We ran DFT (r2SCAN) on monoclinic Y₂MnFeGe₂C (Cm, No. 8) and found that its avg. Bader charge (Y) is 1.73 e, its avg. Bader charge (Mn) is 0.44 e, its avg. Bader charge (Fe) is 0.14 e, its avg. Bader charge (Ge) is -1.18 e and its avg. Bader charge (C) is -1.69 e. We ran DFT (r2SCAN) on Mn4As3P (Pmm2) and found that its avg. Bader charge (Mn) is 0.90 e, its avg. Bader charge (As) is -0.85 e and its avg. Bader charge (P) is -1.03 e. When orthorhombic ZrTiAl (Cmcm, No. 63) is calculated with DFT (r2SCAN), the avg. Bader charge (Zr) is 0.60 e, the avg. Bader charge (Ti) is 0.60 e and the avg. Bader charge (Al) is -1.19 e. We ran DFT (r2SCAN) on rhombohedral Au₄ZnGa₂ (R3̄m, No. 166) and found that its avg. Bader charge (Au) is -0.52 e, its avg. Bader charge (Zn) is 0.65 e and its avg. Bader charge (Ga) is 0.72 e.